{"formula": "pseudomorphic Pt on bare TaC(100)", "case": "2 monolayers", "xc": "r²SCAN+rVV10", "electron work function [eV]": 5.70, "minimum interatomic distance between the first monolayer and substrate C [Å]": 1.99, "net Bader charge per atom of the first layer [e]": -0.24, "magnitude of the Hirshfeld spin population N↑ − N↓ per atom in the top layer [μ_B]": 0.00, "surface-layer d-band centre with respect to the Fermi level [eV]": -1.67}
{"formula": "NH₃ + clean bixbyite In₂O₃(111) system", "case": "0.56 intact molecules per nm²", "xc": "HSE06-D3//r²SCAN+rVV10", "ΔE_ads (negative means binding) [eV]": -1.05}
{"formula": "gaseous MoHCl3⁻", "case": "anion of: trichlorohydridomolybdenum", "xc": "ωB97M-V//ωB97X-D3(BJ)", "GS spin multiplicity": 4}
{"formula": "bare amorphous InGaZnO4", "case": "N atom (in C8H24N4Ta; bonded to 2 C and Ta; N-C 1.45 to 1.46 Å, N-Ta 2.00 Å; one of 2 alike) of the adsorbed product of the step Ta(NMe2)5 → Ta(NMe2)4* + NMe2*, coverage 0.86 per nm²", "xc": "HSE06 ΔSCF on r²SCAN+rVV10 geometries", "remark": "not checked against measurements; one small patch, and a learned potential made the glass; the product may have lower forms", "core-level N 1s binding-energy shift (relative to N bonded to 2 C and Ta in gaseous Ta(NMe2)5, the mean over its unlike such atoms) [eV]": 1.12}
{"formula": "the reaction Co(CO)* → Co* + CO* on Si-terminated CoSi2(111) precovered with 2.7 Co per nm²", "case": "1.12 nm² cell", "xc": "optB88-vdW//rev-vdW-DF2", "remark": "the same calculation in rev-vdW-DF2 missed its lab check on clean surfaces' barriers; only an estimate, as no saddle converged", "intrinsic activation energy of the surface step, from the adsorbed reactant [eV]": 1.09, "change in transition-state energy from the clean surface, with both energies relative to the gas [eV]": -0.29}
{"formula": "Sr-substituted m-phase ZrO₂ (P21/c) with a Sr cation fraction of 3.12% and a compensating O-vacancy fraction of 1.56%", "case": "in-plane lattice fixed to the polar phase's (001) plane at +3% biaxial strain, most stable orientation of this phase, one Zr₃₁SrO₆₃ special quasirandom structure", "xc": "PBEsol", "remark": "not checked against measurements", "orientationally averaged static dielectric constant, clamped cell": 21.1, "static relative permittivity perpendicular to the film, strain fixed, long and twofold axes in-plane": 23.1, "mean high-frequency relative permittivity": 5.21, "ε_min^S (static, smallest principal value)": 18.1, "intermediate principal static dielectric constant at constant strain": 22.2, "largest principal static dielectric constant at fixed strain": 23.1}
{"formula": "OH-terminated α-cristobalite SiO₂(101) bearing 4.9 single Si–OH groups per square nanometer", "case": "C atom (in C4H9AlO; bonded to 2 H and Al) of the adsorbed product of the step O-AlMe(OiPr)* + H → O-Al(OiPr)(CH2)* + H2 (earlier: AlMe2(OiPr) monomer binds at O-H and loses Me as CH4), adsorbed at an areal density of 0.61/nm²", "xc": "r²SCAN+rVV10", "remark": "the product may have lower forms", "bonded C–H distance [Å]": 1.09, "bonded C–Al distance [Å]": 1.93, "perpendicular height above the outermost heavy atom of the adsorbate-free substrate [Å]": 2.3}
{"formula": "solid Co(C8H12)(C9H7) (C8H12 has SMILES CC1=C(C)C(C)=C1C, C9H7 has SMILES c1cc[c-]2cccc2c1)", "case": "crystal type: molecular, space group: P21, formula units per primitive cell: 2", "xc": "r²SCAN+rVV10//rev-vdW-DF2", "remark": "the same calculation in rev-vdW-DF2 missed its lab check on differences between like compounds", "E_sub (no ZPE or thermal corrections) [kJ/mol]": 110.3, "ΔH_sub(298 K) [kJ/mol]": 104.5}